First-principles data

When the (10-10) surface of Y3Au2Ag3 (space group P-62m) (6.4 Å film) is calculated with DFT (PBEsol), the work function is 3.4 eV. We ran HSE06+D3(BJ) on a Si-for-S substitution in 1T-NbS2 (2.78% Si-doped) (remark: doubtful: the cell isn't fully relaxed) and found that its density of states N(E) averaged over approximately EF ± 0.4 eV is 0.277 states/eV per atom. When a neutral In-on-As antisite defect in tetragonal As1 In3 P1 Sb1 (space group P-4m2, no. 115) (24 atoms/cell) is calculated with Hartree-Fock, the largest local spin magnetic moment μ_spin is 0.000 μB. We ran HSE12 on a Cd-for-Bi substitution in monoclinic Bi2 O10 Se3 (space group C2/c, no. 15) (1-in-4 replacement) and found that its calculated max. energy gap near EF is 3.433 eV, its calculated HOMO-LUMO gap is 1.893 eV, its total spin moment ms of the cell is 1 μB and its largest local spin magnetic moment μ_spin is 0.264 μB. When Mg substituting for Ca in Ca3YAu4 (space group Im-3m) (1 in 12) is calculated with DFT (PBEsol), the substitutional energy is 0.5 eV. We ran HSE06 hybrid DFT on a neutral Ge vacancy in Cu2MnGeS4 (space group Pmn21) (32-atom cell, from the pure elements) (remark: doubtful: it includes the strain energy of another functional's geometry) and found that its formation energy E_f is 4.8 eV. We ran PBEsol+D3(BJ) on orthorhombic Cd1 Cu2 Si1 Te4 (space group Aem2, no. 39) and found that its density of states N(E) averaged over approximately EF ± 0.4 eV is 0.266 states/eV per atom. When a Li-for-Si substitution in hexagonal O2 Si1 (space group P6_322, no. 182) (1-in-12 replacement) is calculated with optB88-vdW (remark: doubtful: it includes the strain energy of another functional's geometry), the substitutional energy is 10.5 eV. We ran DFT-LDA on the (001) surface of Ta2WC3 (space group I4/mmm) (6.6 Å film) and found that its density of states N(E) averaged over approximately EF ± 0.2 eV is 0.460 states/eV per atom. When Au5Ga2Sn2 (space group P-1) is calculated with HSE06 hybrid DFT, the calculated band gap is 0.0 eV. We ran HSE06+D3 on kaolinite (H4Al2Si2O9) and found that its calculated Eg (direct) is 7.169 eV. We ran DFT-LDA on Ge substituting for B (site 1 of 2) in GaB4P5 (space group Imm2) (1 in 12) (remark: doubtful: it includes the strain energy of another functional's geometry) and found that its substitutional energy is 1.9 eV. We ran PET-OMat-S (machine-learned potential) on rhombohedral Pd3 Se2 (space group R32, no. 155) and found that its C44 is 27.01 GPa, its ν_VRH is 0.364, its longitudinal wave velocity of the polycrystalline aggregate is 3.928 km s⁻¹, its polycrystalline shear wave velocity is 1.818 km s⁻¹ and its θD from the mean sound velocity is 227.1 K. When Nb12TaMo3 (space group Amm2) is calculated with DFT (PBEsol), the density of states N(E) averaged over approximately EF ± 0.4 eV is 1.138 states/eV per atom and the alloy formation enthalpy from the I4/mmm parent compounds Nb3Mo and Nb3Ta is -0.749 meV atom⁻¹. When hexagonal C1 K1 O5 Pu1 (space group P6_3/mmc, no. 194) is calculated with DFT (PBEsol), the largest local spin magnetic moment μ_spin is 2.366 μB. We ran rVV10 on a sheet of Te2Se (space group P63mc) (2 layers) (remark: doubtful) and found that its E_vac − E_VBM is 5.9 eV. When a neutral Pb vacancy (site 3 of 3) in tetragonal Cd1 Pb6 Te7 (space group I4/mmm, no. 139) (28-atom host supercell, chemical potentials taken from the elemental phases) is calculated with PET-OMat-S (machine-learned potential), the formation energy E_f is 2.0 eV. When the trigonal Ag1 Al1 Co2(11-20) surface (space group P3m1, no. 156) (slab thickness = 5.4 Å) is calculated with r2SCAN+rVV10 (remark: doubtful: it includes the strain energy of another functional's geometry), the surface energy γ is 1.7 J m-2. We ran HSE06 hybrid DFT on a (11-20) film of Co3Cu (about 7 Å thick ({110} on the underlying cubic axes), with Ag for the outermost Cu) and found that its density of states N(E) averaged over approximately EF ± 0.2 eV is 0.231 states/eV per atom, its spin polarization ratio near the Fermi energy is 17.75 % and its largest local spin magnetic moment μ_spin is 2.215 μB. We ran r2SCAN+rVV10 on S substituting for F in Cs3GaF6 (space group R-3) (1 in 24) and found that its total spin moment ms of the cell is 1 μB and its largest local spin magnetic moment μ_spin is 0.649 μB. When the orthorhombic Mg1 Sn1 Sr1(001) surface (space group Pnma, no. 62) (slab thickness = 17.5 Å) is calculated with DFT (PBEsol), the work function is 2.4 eV. When orthorhombic C2 O1 Zr6 (space group Pnnm, no. 58) is calculated with SevenNet-l3i5 (machine-learned potential), the Voigt–Reuss–Hill shear modulus is 51.09 GPa, the polycrystalline Young's modulus (Hill) is 136.1 GPa, the ν_VRH is 0.332, the longitudinal wave velocity of the polycrystalline aggregate is 5.596 km s⁻¹, the polycrystalline shear wave velocity is 2.809 km s⁻¹ and the θD from the mean sound velocity is 366.7 K. We ran r2SCAN meta-GGA on the monoclinic Mg1 Na6 Sn2(001) surface (space group C2/m, no. 12) (slab thickness = 9.2 Å) and found that its E_vac − E_VBM is 2.8 eV. When Cr4Ru8Be3Sn (space group Pm-3m) is calculated with r2SCAN meta-GGA, the density of states N(E) averaged over approximately EF ± 0.4 eV is 0.710 states/eV per atom, the spin polarization ratio near the Fermi energy is 45.66 %, the Voigt–Reuss–Hill shear modulus is 105.4 GPa, the polycrystalline Young's modulus (Hill) is 275.4 GPa, the Γ-point frequency of the computational cell's topmost phonon branch is 394.6 cm-1 and the largest local spin magnetic moment μ_spin is 1.735 μB. When orthorhombic Li1 O3 Ru1 (space group Pnma, no. 62) is calculated with r2SCAN+D3(BJ)-ATM, the density of states N(E) averaged over approximately EF ± 0.4 eV is 0.637 states/eV per atom. We ran HSE12s on an Ag-for-Pt substitution (next to 6 Zn) in orthorhombic La2 Pt5 Zn5 (space group Pmmm, no. 47) (1-in-10 replacement) and found that its density of states N(E) averaged over approximately EF ± 0.4 eV is 0.402 states/eV per atom. We ran r2SCAN+rVV10 on a Mn-for-Ir substitution in monoclinic Ir2 La5 O12 (space group C2/m, no. 12) (1-in-4 replacement) (remark: doubtful: it includes the strain energy of another functional's geometry) and found that its substitutional energy is -4.1 eV. When a Sb-for-Te substitution in tetragonal Ga2 Se2 Te1 (space group I4_1md, no. 109) (1-in-6 replacement) is calculated with DFT-LDA, the total spin moment ms of the cell is 1 μB and the largest local spin magnetic moment μ_spin is 0.833 μB. We ran r2SCAN+rVV10 on Ga substituting for Ge in stannite Cu2ZnGeS4 (space group I-42m) (1 in 5) and found that its substitutional energy is -0.9 eV. When monoclinic Cd1 Ge1 K2 S2 Se2 (space group C2, no. 5) is calculated with r2SCAN meta-GGA (remark: doubtful), the directional harmonic mean hole mass ⟨1/mh*⟩⁻¹ is 0.880 m0. We ran WC on a Re-for-W substitution in tetragonal Al5 Nb1 Ti1 W1 (space group P4/mmm, no. 123) (1-in-4 replacement) (remark: doubtful: it includes the strain energy of another functional's geometry) and found that its substitutional energy is 0.1 eV. We ran DFT (PBEsol) on hexagonal Cu1 Hf3 Te2 Ti3 (space group P-62m, no. 189) and found that its density of states N(E) averaged over approximately EF ± 0.4 eV is 0.760 states/eV per atom and its alloy formation enthalpy from the P-62m parent compounds Hf6CuTe2 and Ti6CuTe2 is 57.93 meV atom⁻¹.